## Si0.5Ge0.5(100)-(2×1), with one Cl on each dimer atom, reaction Cl* + B2H6 → H* + B2H5Cl, 1.22 nm² cell, gas at 10 Pa
transition-state theory on optB88-vdW//r²SCAN+rVV10 results
remark: r2SCAN+rVV10 missed its lab check on sticking probabilities; a lower path may exist; one random arrangement of the alloy
log10 of the net rate per site in s⁻¹, ignoring competing reactions (150 °C): -16.2
log10 of the net rate per site in s⁻¹, ignoring competing reactions (250 °C): -12.8
log10 of the net rate per site in s⁻¹, ignoring competing reactions (350 °C): -10.5
log10 of the net rate per site in s⁻¹, ignoring competing reactions (450 °C): -8.8

## non-crystalline SiO₂ with 4.1 surface OH groups per square nanometer, reaction O-H* + Hf(MeCp)2Me(OMe) → O-Hf(MeCp)2Me* + MeOH (Hf(MeCp)2Me(OMe) = methoxo(methyl)bis(methylcyclopentadienyl)hafnium) at a full inhibitor layer of butylphosphonic acid (bound by BuPO3H2 + OH* → PC4H10O3* + H2O; 3.4 per nm²), 1.45 nm² cell, gas at 10 Pa
transition-state theory on r²SCAN+rVV10 results
remark: not checked against measurements; a higher saddle may lie on the way; a spectator ligand has slipped on or left its metal; an unconfirmed saddle; one patch of a glass that a learned potential made; the separated products may be too high; the slab has a lower form; with estimated vibrations
log10 of the net rate per site in s⁻¹, ignoring competing reactions (150 °C): -34.4
log10 of the net rate per site in s⁻¹, ignoring competing reactions (250 °C): -28.7
log10 of the net rate per site in s⁻¹, ignoring competing reactions (350 °C): -24.9

## amorphous Si₃N₄ film surface with NH₂ and NH site densities of 4.3 and 4.3 nm⁻², respectively, reaction N-H* + Hf(NMe2)4 → N-Hf(NMe2)3* + HNMe2 (Hf(NMe2)4 = tetrakis(dimethylamido)hafnium) at a full inhibitor layer of butanoic acid (bound by nPrCOOH + NH2* → C4H7O2* + NH3; 4.3 per nm²), less one molecule per cell,, 1.16 nm² cell, gas at 10 Pa
transition-state theory on HSE06-D3(BJ)//r²SCAN+rVV10 results
remark: not checked against measurements; an unconfirmed saddle; its edge-sharing tetrahedra may be unusually reactive; one patch of a glass that a learned potential made; the separated products may be too high; the slab has a lower form; with estimated vibrations
log10 of the net rate per site in s⁻¹, ignoring competing reactions (150 °C): -24.1
log10 of the net rate per site in s⁻¹, ignoring competing reactions (250 °C): -20.8
log10 of the net rate per site in s⁻¹, ignoring competing reactions (350 °C): -18.5

## monoclinic ZrO₂(-111), hydroxylated (4.5 bridging OH per nm²), reaction O-[C3H9Si]* + MoCl5 → O-MoCl4* + [C3H9Si]Cl at a full inhibitor layer of (dimethylamino)trimethylsilane (bound by SiMe3(NMe2) + H* → SiC3H9* + C2H7N; 3.0 per nm²), 1.33 nm² cell, gas at 10 Pa
transition-state theory on optB88-vdW//r²SCAN+rVV10 results
remark: not checked against measurements; a higher saddle may lie on the way; a surface atom is drawn up, over an unknown barrier; an unconfirmed saddle; other bonds change too; with estimated vibrations
log10 of the net rate per site in s⁻¹, ignoring competing reactions (250 °C): -2.6
log10 of the net rate per site in s⁻¹, ignoring competing reactions (400 °C): -2.2
log10 of the net rate per site in s⁻¹, ignoring competing reactions (550 °C): -1.9

## pristine Cu(111), reaction AcOH → OAc* + H* (by O-H scission; AcOH = acetic acid), 0.88 nm² cell, gas at 10 Pa
transition-state theory on rev-vdW-DF2//r²SCAN+rVV10 results
remark: this method missed its lab check on sticking probabilities; assumes that the H is carried off
log10 of the net rate per site in s⁻¹, ignoring competing reactions (150 °C): -0.2
log10 of the net rate per site in s⁻¹, ignoring competing reactions (250 °C): 0.0
log10 of the net rate per site in s⁻¹, ignoring competing reactions (350 °C): 0.2
log10 of the net rate per site in s⁻¹, ignoring competing reactions (450 °C): 0.4

## pristine Mo(110), reaction MoO2Cl2 → MoO2Cl* + Cl* at a full inhibitor layer of ethanethiol (bound by EtSH → C2H5S* + ½ H2; 5.9 per nm²), 1.54 nm² cell, gas at 10 Pa
transition-state theory on r²SCAN+rVV10 results
remark: not checked against measurements; from a constrained structure, not a true saddle; the adsorbed precursor is ionized, so this holds only at about one per cell; the product can fall back, so it assumes a further step that takes 1 s; the top may be a constrained point on the way into the layer; with estimated vibrations
log10 of the net rate per site in s⁻¹, ignoring competing reactions (250 °C): 0.7
log10 of the net rate per site in s⁻¹, ignoring competing reactions (400 °C): 0.1
log10 of the net rate per site in s⁻¹, ignoring competing reactions (550 °C): -2.2

## pristine W(110), reaction SiMe2Cl2 → SiC2H6* + Cl* + Cl* (SiMe2Cl2 = dichlorodimethylsilane), 1.13 nm² cell, gas at 10 Pa
transition-state theory on optB88-vdW//r²SCAN+rVV10 results
remark: r2SCAN+rVV10 missed its lab check on sticking probabilities; with estimated vibrations
log10 of the net rate per site in s⁻¹, ignoring competing reactions (150 °C): 2.6
log10 of the net rate per site in s⁻¹, ignoring competing reactions (250 °C): 2.1
log10 of the net rate per site in s⁻¹, ignoring competing reactions (350 °C): 1.8
log10 of the net rate per site in s⁻¹, ignoring competing reactions (450 °C): 1.5

## pristine Ru(0001), reaction [C2H3O2]* + Ru(EtCp)(dmpd) → dmpd* + [C2H3O2]Ru(EtCp)* (Ru(EtCp)(dmpd) = (2,4-dimethylpentadienyl)(ethylcyclopentadienyl)ruthenium) at a full inhibitor layer of acetic acid (bound by AcOH → C2H3O2* + ½ H2; 7.6 per nm²), less one molecule per cell,, 1.57 nm² cell, gas at 10 Pa
transition-state theory on rev-vdW-DF2//r²SCAN+rVV10 results
remark: not checked against measurements; from a constrained structure, not a true saddle; the final products' energy is unknown; with estimated vibrations
log10 of the net rate per site in s⁻¹, ignoring competing reactions (150 °C): -54.6
log10 of the net rate per site in s⁻¹, ignoring competing reactions (250 °C): -44.3
log10 of the net rate per site in s⁻¹, ignoring competing reactions (350 °C): -37.4

## clean TiN(100) surface, reaction MoOCl4 → MoOCl3* + Cl*, 1.16 nm² cell, gas at 10 Pa
transition-state theory on rev-vdW-DF2//r²SCAN+rVV10 results
remark: this method missed its lab check on sticking probabilities; other bonds change too; the adsorbed molecule has a nearly broken bond; the product can fall back, so it assumes a further step that takes 1 s
log10 of the net rate per site in s⁻¹, ignoring competing reactions (150 °C): 3.8
log10 of the net rate per site in s⁻¹, ignoring competing reactions (250 °C): 3.1
log10 of the net rate per site in s⁻¹, ignoring competing reactions (350 °C): 2.6
log10 of the net rate per site in s⁻¹, ignoring competing reactions (450 °C): 2.3

## amorphous HfO2 with 6.7 OH per nm², reaction SiMe(NMe2)3 → SiMe(NMe2)2* + NMe2* (SiMe(NMe2)3 = tris(dimethylamino)(methyl)silane), 1.19 nm² cell, gas at 10 Pa
transition-state theory on optB88-vdW//r²SCAN+rVV10 results
remark: r2SCAN+rVV10 missed its lab check on sticking probabilities; one patch of a glass that a learned potential made; other bonds change too; the product can fall back, so it assumes a further step that takes 1 s; with estimated vibrations
log10 of the net rate per site in s⁻¹, ignoring competing reactions (150 °C): -8.5
log10 of the net rate per site in s⁻¹, ignoring competing reactions (250 °C): -8.7
log10 of the net rate per site in s⁻¹, ignoring competing reactions (350 °C): -10.0
log10 of the net rate per site in s⁻¹, ignoring competing reactions (450 °C): -11.0

## Cu2O(100) with 5.6 bridging OH per nm² (a model of copper's native oxide), reaction [C4H9O3P]H* + MoCl5 → [C4H9O3P]MoCl4* + HCl at a full inhibitor layer of butylphosphonic acid (bound by BuPO3H2 + OH* → PC4H10O3* + H2O; 5.6 per nm²), less one molecule per cell,, 1.43 nm² cell, gas at 10 Pa
transition-state theory on HSE06-D3(BJ)//r²SCAN+rVV10 results
remark: not checked against measurements; from a constrained structure, not a true saddle; its electronic state is in doubt; the adsorbed precursor is ionized, so this holds only at about one per cell; the reference layer relaxed to a lower form; the true top may be higher; with estimated vibrations
log10 of the net rate per site in s⁻¹, ignoring competing reactions (250 °C): -7.0
log10 of the net rate per site in s⁻¹, ignoring competing reactions (400 °C): -5.7
log10 of the net rate per site in s⁻¹, ignoring competing reactions (550 °C): -4.8

## amorphous TiO₂ with an OH density of 4.1 per nm², holding the product of O-H* + MoOF₄ → O-MoOF₃* + HF, reaction MoOF3* + H2 → MoHF3(OH)*, 1.46 nm² cell, gas at 10 Pa
transition-state theory on r²SCAN+rVV10 results
remark: not checked against measurements; one patch of a glass that a learned potential made; the product can fall back, so it assumes a further step that takes 1 s; the reference surface relaxed to a lower form; with estimated vibrations
log10 of the net rate per site in s⁻¹, ignoring competing reactions (150 °C): -21.5
log10 of the net rate per site in s⁻¹, ignoring competing reactions (250 °C): -19.6
log10 of the net rate per site in s⁻¹, ignoring competing reactions (350 °C): -18.4
log10 of the net rate per site in s⁻¹, ignoring competing reactions (450 °C): -17.5